DFT results

At the r2SCAN+rVV10 level, GeMg₄Pt₄Sb₃ [P-43m] shows a contrast of the reflectance between polarisations at 633 nm of 0 points and a redness a* less yellowness b* of -12.
At the r²SCAN level, La4Nb4W5O27 [P4/mmm] (wavelength: 633, thickness: 10) shows a contrast of the reflectance between polarisations at 633 nm of 7 points, a mean absorption of a small sphere in water from 400 to 700 nm of 17.4 μm² per μm³, a mean absorption of a small sphere in water from 700 to 1350 nm of 29.7 μm² per μm³ and a mean ε2 of the transitions between bands from 800 to 2500 nm of 12.0.
According to r²SCAN, Ba₂C₆F₃ [P-3m1] has a contrast of the reflectance between polarisations at 633 nm of 75 points, a mean ε2 of the transitions between bands from 800 to 2500 nm of 0.1, a mean absorption of a small sphere in water from 700 to 1350 nm of 32.1 μm² per μm³ and a mean absorption of a small sphere in water from 400 to 700 nm of 15.8 μm² per μm³.
At the r2SCAN+rVV10 level, Ge₅Li₁₂Mg₄Pd₅Te₃ [R3m] shows a contrast of the reflectance between polarisations at 633 nm of 12 points and a redness a* less yellowness b* of 42.
According to r²SCAN, Cu₃GaS₄ [I-42m] has a contrast of the reflectance between polarisations at 633 nm of 11 points, a mean ε2 of the transitions between bands from 800 to 2500 nm of 8.9, a mean absorption of a small sphere in water from 700 to 1350 nm of 37.4 μm² per μm³ and a mean absorption of a small sphere in water from 400 to 700 nm of 7.7 μm² per μm³.
At the r²SCAN level, PtAuAl4 [P4/mmm] shows a contrast of the reflectance between polarisations at 633 nm of 1 points.
At the r²SCAN level, MgN₂Ta [I4₁/amd] shows a contrast of the reflectance between polarisations at 633 nm of 53 points, a mean ε2 of the transitions between bands from 800 to 2500 nm of 2.9, a mean absorption of a small sphere in water from 700 to 1350 nm of 3.4 μm² per μm³ and a mean absorption of a small sphere in water from 400 to 700 nm of 31.0 μm² per μm³.
At the r²SCAN level, CaLaO₂ [Fd-3m] shows a contrast of the reflectance between polarisations at 633 nm of 0 points and a redness a* less yellowness b* of -54.
At the r²SCAN level, In₅O₁₂Sn₂Zn [I2₁2₁2₁] shows a contrast of the reflectance between polarisations at 633 nm of 0 points, a mean ε2 of the transitions between bands from 800 to 2500 nm of 0.6, a mean absorption of a small sphere in water from 700 to 1350 nm of 27.4 μm² per μm³ and a mean absorption of a small sphere in water from 400 to 700 nm of 0.8 μm² per μm³.
According to r²SCAN, Li₁₀Na₂SbSn₃ [P4/mmm] has a contrast of the reflectance between polarisations at 633 nm of 1 points, a mean ε2 of the transitions between bands from 800 to 2500 nm of 10.7, a mean absorption of a small sphere in water from 700 to 1350 nm of 29.5 μm² per μm³ and a mean absorption of a small sphere in water from 400 to 700 nm of 5.5 μm² per μm³.
According to r²SCAN, ScTiN2 [P4/mmm] has a contrast of the reflectance between polarisations at 633 nm of 15 points, a mean ε2 of the transitions between bands from 800 to 2500 nm of 1.4, a mean absorption of a small sphere in water from 700 to 1350 nm of 23.7 μm² per μm³ and a mean absorption of a small sphere in water from 400 to 700 nm of 16.6 μm² per μm³.
According to r²SCAN, B₉Cd₂N₉ [P2/m] (wavelength: 633, thickness: 10) has a contrast of the reflectance between polarisations at 633 nm of 60 points.
At the r²SCAN level, NdO₆Ta₂ [Pmma] shows a contrast of the reflectance between polarisations at 633 nm of 13 points.
According to r²SCAN, Rb4O [I4/mmm] has a contrast of the reflectance between polarisations at 633 nm of 8 points.
According to GGA-PBEsol, B₆Be₁₂Si [Cm] (wavelength: 633, thickness: 10) has a contrast of the reflectance between polarisations at 633 nm of 15 points and a redness a* less yellowness b* of 50.
At the r²SCAN level, Na4Bi2O [P2/m] (wavelength: 633, thickness: 10) shows a contrast of the reflectance between polarisations at 633 nm of 84 points.